Nb2Cr3Ir (P63/mmc) by r2SCAN -> Re εr at 633 nm wavelength 1.9, imaginary dielectric function ε2(633 nm) 32
La2RhIrAs2O2 (P-4m2) by r2SCAN -> Re εr at 633 nm wavelength 9.6, imaginary dielectric function ε2(633 nm) 4.9
RuLa2Sr (P-3m1, trigonal) by r2SCAN -> Re εr at 633 nm wavelength -0.03, imaginary dielectric function ε2(633 nm) 17
AuCuBa2Sb2 (P-6m2, hexagonal) by r2SCAN+rVV10 -> Re εr at 633 nm wavelength 14, imaginary dielectric function ε2(633 nm) 23
InZnAg6Sr2 (C2/m, monoclinic) by r2SCAN -> Re εr at 633 nm wavelength -13, imaginary dielectric function ε2(633 nm) 12
Rh2PtZn4 (I4/mmm) by r2SCAN -> Re εr at 633 nm wavelength -0.07, imaginary dielectric function ε2(633 nm) 29
Ru5MoZr6 (Cmmm, orthorhombic) by r2SCAN -> Re εr at 633 nm wavelength 8.1, imaginary dielectric function ε2(633 nm) 27
Ga2ZnNiY (I-4m2, tetragonal) by r2SCAN -> Re εr at 633 nm wavelength -1.5, imaginary dielectric function ε2(633 nm) 9.3
Y4S3 (R-3m) by r2SCAN+rVV10 -> Re εr at 633 nm wavelength -9.5, imaginary dielectric function ε2(633 nm) 8.6
Sc6As2PS3 (C2/m) by r2SCAN -> Re εr at 633 nm wavelength 5.1, imaginary dielectric function ε2(633 nm) 4.8
BiSm2O2 (I4/mmm, tetragonal) by r2SCAN -> Re εr at 633 nm wavelength 1.2, imaginary dielectric function ε2(633 nm) 0.41
Ga2Ni9V (P4/mmm, tetragonal) by r2SCAN -> Re εr at 633 nm wavelength -13, imaginary dielectric function ε2(633 nm) 32
V5W5Mo2 (C2/m) by r2SCAN -> Re εr at 633 nm wavelength -1.1, imaginary dielectric function ε2(633 nm) 26
Zn3MnSc4 (P4/mmm, tetragonal) by r2SCAN -> Re εr at 633 nm wavelength 0.71, imaginary dielectric function ε2(633 nm) 13
Zn4Co3 (I4/mmm, tetragonal) by r2SCAN -> Re εr at 633 nm wavelength -5.4, imaginary dielectric function ε2(633 nm) 18
Au3CaSi (P4/nmm, tetragonal) by r2SCAN -> Re εr at 633 nm wavelength -9.3, imaginary dielectric function ε2(633 nm) 13